formula, symmetry, functional, result
orthorhombic Np2PaS6, "Immm, no. 71", r²SCAN, volume 23.1 Å³ per atom
hexagonal PtRhLa2P2, "P-6m2, no. 187", r²SCAN, interband imaginary permittivity ε″ at 0.5 eV 43; interband imaginary permittivity ε″ at 0.75 eV 34; interband imaginary permittivity ε″ at 1 eV 28; interband imaginary permittivity ε″ at 1.25 eV 22; interband imaginary permittivity ε″ at 1.5 eV 14; interband imaginary permittivity ε″ at 2 eV 9.1
hexagonal MgSHI, "P63mc, no. 186", r2SCAN+rVV10, mean Bader effective charge QB of Mg 1.69 e; mean Bader effective charge QB of H 0.03 e; mean Bader effective charge QB of S -0.92 e; mean Bader effective charge QB of I -0.81 e
orthorhombic CrIn2CaF6, "Pmmn, no. 59", r2SCAN+U, average chromium spin moment with its induced spin polarisation included 4 μB